First-principles data

Sc-substituted R3m InGaZnO$_{4}$ (Zn-site fraction 6.25%, dopant density 7.7×10²⁰ cm⁻³), gallium and zinc occupying different crystal layers, neutral dopant superlattice, r2SCAN cell parameters of the undoped host, SOC excluded
functional: r²SCAN
remark: not checked against measurements
Fermi level above the conduction band edge (undoped host with as many electrons in jellium): 1.003 eV

F-43m phase of BAs with Sn-for-B substitution at 6.25% of the B positions (doping level 2.3×10²¹ cm⁻³), without spin-orbit coupling, periodic arrangement of neutral dopant atoms, undoped bulk r2SCAN cell dimensions
functional: LAK on r2SCAN geometries
remark: not checked against measurements; the Fermi level is uncertain
Fermi level above the conduction band edge: 0.432 eV

MgZnO2 (Pmc21) with Mo on 3.12% of the Mg sites (6.6×10²⁰ cm⁻³), ordered alloy, periodic array of neutral dopants, at the undoped r2SCAN lattice, site symmetry 1, no spin-orbit coupling
functional: LAK on r2SCAN geometries
remark: not checked against measurements; another form is close in energy, and other methods may prefer it
Fermi level above the conduction band edge (undoped host with as many electrons in jellium): 0.741 eV

bismuth-doped diamond (Fd-3m, 1.56% of C sites substituted, 2.8×10²¹ cm⁻³), without spin-orbit coupling, periodic arrangement of neutral dopant atoms, undoped bulk r2SCAN cell dimensions
functional: HSE06 on r2SCAN geometries
remark: not checked against measurements
Fermi level above the conduction band edge (undoped host with as many electrons in rigid bands): 0.431 eV
density of states at the Fermi level (undoped host with as many electrons in rigid bands): 1e+22 per eV per cm³

F-43m InSb host with selenium incorporated at 3.12% of the antimony lattice positions (4.5×10²⁰ cm⁻³), non-SOC calculation, ordered array of charge-neutral dopants, undoped r2SCAN+rVV10 cell parameters
functional: LAK on r2SCAN geometries
remark: not checked against measurements
Fermi level above the conduction band edge (undoped host with as many electrons in rigid bands): 0.861 eV
density of states at the Fermi level (undoped host with as many electrons in rigid bands): 2.7e+21 per eV per cm³

cubic BN (F-43m) doped with O on 6.25% of the N sites (5.3×10²¹ cm⁻³), without spin-orbit coupling, periodic arrangement of neutral dopant atoms, undoped bulk r2SCAN cell dimensions
functional: r²SCAN
remark: not checked against measurements
Fermi level above the conduction band edge (undoped host with as many electrons in rigid bands): 1.126 eV
density of states at the Fermi level (undoped host with as many electrons in rigid bands): 8e+21 per eV per cm³

F-43m phase of GaP with Se-for-P substitution at 6.25% of the P positions (doping level 1.5×10²¹ cm⁻³), without spin-orbit coupling, periodic arrangement of neutral dopant atoms, undoped bulk r2SCAN cell dimensions
functional: r²SCAN
remark: not checked against measurements
Fermi level above the conduction band edge (undoped host with as many electrons in rigid bands): 0.309 eV
density of states at the Fermi level (undoped host with as many electrons in rigid bands): 9.7e+21 per eV per cm³

F-43m AlP host with tellurium incorporated at 3.12% of the phosphorus lattice positions (7.6×10²⁰ cm⁻³), without spin-orbit coupling, periodic arrangement of neutral dopant atoms, undoped bulk r2SCAN cell dimensions
functional: LAK on r2SCAN geometries
remark: not checked against measurements
Fermi level above the conduction band edge (undoped host with as many electrons in jellium): 0.324 eV

InGaZnO4 (R3m) with Ce on 11.1% of the In sites (1.4×10²¹ cm⁻³), crystal with Ga and Zn in separate layers, periodic array of neutral dopants, at the undoped r2SCAN lattice, no spin-orbit coupling
functional: TASK on r2SCAN geometries
remark: not checked against measurements; dopant states pin the Fermi level, so the carrier count is an estimate
Fermi level above the conduction band edge: 0.631 eV

GaN (hexagonal, P63mc) with 6.25% Hf occupancy on the Ga site (2.7×10²¹ cm⁻³), without spin-orbit coupling, periodic arrangement of neutral dopant atoms, undoped bulk r2SCAN cell dimensions
functional: HSE06 on r2SCAN geometries
remark: not checked against measurements
Fermi level above the conduction band edge (undoped host with as many electrons in rigid bands): 1.897 eV
density of states at the Fermi level (undoped host with as many electrons in rigid bands): 3.6e+21 per eV per cm³

H-substituted R3m InGaZnO$_{4}$ (O-site fraction 1%, dopant density 4.9×10²⁰ cm⁻³), Ga and Zn on distinct layers, neutral supercell dopants, site coordinated by 1 Ga + 3 Zn, host r2SCAN lattice constants, SOC neglected
functional: r²SCAN
remark: not checked against measurements
Fermi level above the conduction band edge: 0.721 eV

arsenic-doped diamond (Fd-3m, 0.781% of C sites substituted, 1.4×10²¹ cm⁻³), without spin-orbit coupling, periodic arrangement of neutral dopant atoms, undoped bulk r2SCAN cell dimensions
functional: r²SCAN
remark: not checked against measurements
Fermi level above the conduction band edge (undoped host with as many electrons in jellium): 0.272 eV

cubic BN (F-43m) doped with Sn on 3.12% of the B sites (2.7×10²¹ cm⁻³), without spin-orbit coupling, periodic arrangement of neutral dopant atoms, undoped bulk r2SCAN cell dimensions
functional: HSE06 on r2SCAN geometries
remark: not checked against measurements
Fermi level above the conduction band edge: 0.736 eV

cubic SrTiO$_{3}$ (Pm-3m) doped with Ce on 6.25% of the Sr sites (1.0×10²¹ cm⁻³), without spin-orbit coupling, periodic arrangement of neutral dopant atoms, undoped bulk r2SCAN cell dimensions
functional: TASK on r2SCAN geometries
remark: not checked against measurements; forms that distort the whole host were lower
Fermi level above the conduction band edge (undoped host with as many electrons in rigid bands): 0.137 eV
density of states at the Fermi level (undoped host with as many electrons in rigid bands): 1.5e+22 per eV per cm³

cubic SrTiO$_{3}$ (Pm-3m) doped with W on 6.25% of the Ti sites (1.0×10²¹ cm⁻³), without spin-orbit coupling, periodic arrangement of neutral dopant atoms, undoped bulk r2SCAN cell dimensions
functional: LAK on r2SCAN geometries
remark: not checked against measurements
Fermi level above the conduction band edge: 0.266 eV

tantalum-doped cubic-phase SrTiO$_{3}$ (Pm-3m) (Ta on 3.7% of Ti sites, 6.2×10²⁰ Ta atoms per cm³), without spin-orbit coupling, periodic arrangement of neutral dopant atoms, undoped bulk r2SCAN cell dimensions
functional: r²SCAN
remark: not checked against measurements; forms that distort the whole host were lower
Fermi level above the conduction band edge: 0.113 eV

MgZnO$_{2}$ (Pmc21) with 6.25% of the Mg sites occupied by Sb (1.3×10²¹ cm⁻³), long-range-ordered alloy, q = 0 dopant with periodic images, r2SCAN lattice of the undoped host, site point group m, no SOC
functional: HSE06 on r2SCAN geometries
remark: not checked against measurements; another form is close in energy, and other methods may prefer it
Fermi level above the conduction band edge (undoped host with as many electrons in rigid bands): 1.103 eV
density of states at the Fermi level (undoped host with as many electrons in rigid bands): 2.2e+21 per eV per cm³

α-Ga$_{2}$O$_{3}$:Ge (R-3c) with 1.56% of Ga replaced by Ge (6.5 × 10^20 cm^-3), without spin-orbit coupling, periodic arrangement of neutral dopant atoms, undoped bulk r2SCAN cell dimensions
functional: LAK on r2SCAN geometries
remark: not checked against measurements
Fermi level above the conduction band edge (undoped host with as many electrons in rigid bands): 0.864 eV
density of states at the Fermi level (undoped host with as many electrons in rigid bands): 1.3e+21 per eV per cm³

F-43m BP host with silicon incorporated at 1.56% of the boron lattice positions (6.7×10²⁰ cm⁻³), without spin-orbit coupling, periodic arrangement of neutral dopant atoms, undoped bulk r2SCAN cell dimensions
functional: HSE06 on r2SCAN geometries
remark: not checked against measurements
Fermi level above the conduction band edge (undoped host with as many electrons in jellium): 0.201 eV

F-43m CdTe host with bromine incorporated at 3.12% of the tellurium lattice positions (4.5×10²⁰ cm⁻³), non-SOC calculation, ordered array of charge-neutral dopants, undoped r2SCAN+rVV10 cell parameters
functional: r²SCAN
remark: not checked against measurements
Fermi level above the conduction band edge (undoped host with as many electrons in rigid bands): 1.003 eV
density of states at the Fermi level (undoped host with as many electrons in rigid bands): 1.9e+21 per eV per cm³

F-43m BP host with selenium incorporated at 1.56% of the phosphorus lattice positions (6.7×10²⁰ cm⁻³), without spin-orbit coupling, periodic arrangement of neutral dopant atoms, undoped bulk r2SCAN cell dimensions
functional: LAK on r2SCAN geometries
remark: not checked against measurements
Fermi level above the conduction band edge (undoped host with as many electrons in rigid bands): 0.188 eV
density of states at the Fermi level (undoped host with as many electrons in rigid bands): 5.4e+21 per eV per cm³

hexagonal ZnO (P63mc) in which As substitutes for 1.39% of the Zn (dopant concentration 5.9×10²⁰ cm⁻³), neutral dopants in periodic images, cell of undoped host at r2SCAN, C$_{s}$, no SOC
functional: TASK on r2SCAN geometries
remark: not checked against measurements; another form is close in energy, and other methods may prefer it
Fermi level above the conduction band edge (undoped host with as many electrons in rigid bands): 0.789 eV
density of states at the Fermi level (undoped host with as many electrons in rigid bands): 1.4e+21 per eV per cm³

orthorhombic MgZnO$_{2}$ (Pmc2₁) doped with Si at 3.12% of the Mg sites, i.e. 6.6×10²⁰ Si per cm³, neutral dopants arranged periodically in an ordered alloy, fixed undoped r2SCAN cell, without spin-orbit interaction
functional: TASK on r2SCAN geometries
remark: not checked against measurements
Fermi level above the conduction band edge (undoped host with as many electrons in rigid bands): 1.021 eV
density of states at the Fermi level (undoped host with as many electrons in rigid bands): 2.3e+21 per eV per cm³

F-43m phase of AlAs with Se-for-As substitution at 6.25% of the As positions (doping level 1.4×10²¹ cm⁻³), without spin-orbit coupling, periodic arrangement of neutral dopant atoms, undoped bulk r2SCAN cell dimensions
functional: LAK on r2SCAN geometries
remark: not checked against measurements
Fermi level above the conduction band edge: 0.434 eV

F-43m AlAs host with silicon incorporated at 3.12% of the aluminum lattice positions (6.8×10²⁰ cm⁻³), without spin-orbit coupling, periodic arrangement of neutral dopant atoms, undoped bulk r2SCAN cell dimensions
functional: r²SCAN
remark: not checked against measurements
Fermi level above the conduction band edge (undoped host with as many electrons in jellium): 0.330 eV

2H-WS$_{2}$ (P63/mmc) doped on the S site to Cl/(Cl + S) = 6.25% (2.3×10²¹ cm⁻³), bulk vdW solid, neutral dopant array, undoped-host lattice parameters from r2SCAN+rVV10, site point group 3m, SOC off
functional: HSE06 on r2SCAN+rVV10 geometries
remark: not checked against measurements; another form is close in energy, and other methods may prefer it; the sampled k-points may miss some valleys
Fermi level above the conduction band edge (undoped host with as many electrons in jellium): 0.277 eV

cubic BN (F-43m) with O on 1.56% of the N sites (1.3×10²¹ cm⁻³), periodic array of neutral dopants, at the undoped r2SCAN lattice, no spin-orbit coupling
functional: r²SCAN
remark: not checked against measurements
Fermi level above the conduction band edge (undoped host with as many electrons in jellium): 0.481 eV

GaAlAs2 (P-4m2) with Te on 3.12% of the As sites (6.8×10²⁰ cm⁻³), ordered alloy, periodic array of neutral dopants, at the undoped r2SCAN lattice, no spin-orbit coupling
functional: TASK on r2SCAN geometries
remark: not checked against measurements; the sampled k-points may miss some valleys
Fermi level above the conduction band edge: 0.442 eV

2H-CdS (P6₃mc) with I substituting for 1.39% of the S, 2.8×10²⁰ cm⁻³, non-SOC calculation, ordered array of charge-neutral dopants, undoped r2SCAN+rVV10 cell parameters
functional: r²SCAN
remark: not checked against measurements
Fermi level above the conduction band edge (undoped host with as many electrons in rigid bands): 0.679 eV
density of states at the Fermi level (undoped host with as many electrons in rigid bands): 8.2e+20 per eV per cm³

GaSb (F-43m) with Si on 6.25% of the Ga sites (1.1×10²¹ cm⁻³), periodic array of neutral dopants, at the undoped r2SCAN+rVV10 lattice, no spin-orbit coupling
functional: TASK on r2SCAN geometries
remark: not checked against measurements
Fermi level above the conduction band edge (undoped host with as many electrons in rigid bands): 0.700 eV
density of states at the Fermi level (undoped host with as many electrons in rigid bands): 5.5e+21 per eV per cm³

Cl-doped rutile GeO$_{2}$ (P42/mnm) with 3.12% of the O sites substituted (2.2×10²¹ cm⁻³), without spin-orbit coupling, periodic arrangement of neutral dopant atoms, undoped bulk r2SCAN cell dimensions
functional: LAK on r2SCAN geometries
remark: not checked against measurements
Fermi level above the conduction band edge (undoped host with as many electrons in rigid bands): 1.546 eV
density of states at the Fermi level (undoped host with as many electrons in rigid bands): 3e+21 per eV per cm³

α-Ga$_{2}$O$_{3}$ (R-3c) with Cl/(Cl+O) = 2.08% (1.3×10²¹ cm⁻³), without spin-orbit coupling, periodic arrangement of neutral dopant atoms, undoped bulk r2SCAN cell dimensions
functional: LAK on r2SCAN geometries
remark: not checked against measurements
Fermi level above the conduction band edge: 1.248 eV